Simulation summary

Calculations on Hf₃RhNi₂Al₃ [P-62m] with DFT (r2SCAN) yield a theoretical density of 9.660 g/cm^3, a mean NN distance of 2.592 Å, a unit-cell edge length a of 6.801 Å, a lattice parameter c of 3.590 Å and a Ni-site bond length averaged over the 9 nearest neighbours of 2.671 Å.
Calculations on triiron tetrasulfide [R-3m] with rVV10 yield a calculated Eg of 0.00 eV.
With DFT (r2SCAN), we obtain for CoPtGa₈ [Cmmm] a ΔEf of -0.18 eV per atom.
With OFR2, we obtain for CaIrO3 [P6322] (+1% biaxial strain in the (0001) plane) a mean density of states in a window of roughly ±0.2 eV centred on EF of 0.561 states/eV per atom, an elastic strain energy of 1.674 meV per atom and a half-trace of the in-plane stress tensor (compression negative) of 1.877 GPa.
Calculations on Ba₂PtPdSn₄ [Amm2] with MACE-MPA-0 (machine-learned potential) yield a Hill shear modulus of 17.01 GPa, a Hill-averaged Young's modulus of 45.03 GPa, a Poisson's ratio (Voigt–Reuss–Hill average) of 0.323, a polycrystalline longitudinal sound velocity of 2.896 km s⁻¹, a polycrystalline transverse sound velocity of 1.480 km s⁻¹ and a Debye temperature from elastic constants of 162.4 K.
Calculations on ordered Sc₄.₅Al₁.₅N [P-3m1] (+3% equibiaxial strain in (0001), other strain components zero) with DFT (r2SCAN) yield a mean NN distance of 2.424 Å, a minimum distance from Sc to its nearest neighbors of 2.217 Å and a maximum first-shell Sc–neighbour separation r_max of 2.243 Å.
Calculations on ZrTa2NiSi4 [Pmm2] (at 3 GPa) with HSE12s (remark: doubtful) yield a mean density of states in a window of roughly ±0.2 eV centred on EF of 0.318 states/eV per atom.
With hybrid DFT (HSE06), we obtain for In2Ga3P5 [Cm] (+2.4% uniaxial strain along [010]) a calculated direct gap Eg,dir of 1.926 eV, an elastic strain energy of 4.581 meV per atom and a uniaxial stress (+ tensile, − compressive) of 2.785 GPa. Measurements on Ga0.6In0.4P (alloy, F-43m) find an optical gap of 1.85 eV (approximate, 3.5-4 nm film made by ion implantation on GaP(111), optical absorption).